Simulation summary

## hydroxylated α-cristobalite SiO2(101) with 4.9 single silanols per nm², reaction O-SbBr2* + H2O → O-SbBr(OH)* + HBr (co-reactant's ligand exchange; following O-H* + SbBr3 → O-SbBr2* + HBr; the grafted Sb is bonded to one O of the surface), 1.63 nm² cell
transition-state theory on r2SCAN+rVV10 results
remark: this method missed its lab check on barriers; a barrierless path may exist; a lower path may exist; the products lie above the transition state
lg(r/s⁻¹) per free surface site, gas → TS, 1 Torr, 100 °C: -0.5
lg(r/s⁻¹) per free surface site, gas → TS, 1 Torr, 200 °C: -0.2
lg(r/s⁻¹) per free surface site, gas → TS, 1 Torr, 300 °C: 0.0
lg(r/s⁻¹) per free surface site, gas → TS, 1 Torr, 400 °C: 0.1
log10(k/s⁻¹) from the adsorbed state at 100 °C: 1.3
log10(k/s⁻¹) from the adsorbed state at 200 °C: 3.5

## reaction Al(CH3CH(CH2)CH3)2(CH3)* → Al(CH3CH(CH2)CH3)2* + CH3* on Al-terminated D023-ZrAl3(110)
RPBE//rev-vdW-DF2 results
remark: this method puts whole depositions too far uphill
ΔE of reaction with adsorbates at infinite separation: -0.23 eV

## substitutional indium on an zirconium site in a-Zr41Si11N48, mean over sites
RPBE on r2SCAN geometries results
remark: not checked against measurements; a learned potential made the glass; other atoms move most in some hops; sites were chosen for an easy hop of the host's atom
migration barrier into a neighboring Zr vacancy: 0.55 eV

## Ge vacancy near the SiO2/Si0.5Ge0.5(001) interface (Si0.5Ge0.5 strained to Si), 6.2 Å into the Si0.5Ge0.5 from interface 2, at a site bonded to 2 Ge + 2 Si, Fermi level at the VBM of Si0.5Ge0.5, against Ge
HSE results
remark: one site in one model; a nearby site is lower; a lower state of another sort isn't counted; not checked against measurements
formation energy, charge state -3: 5.19 eV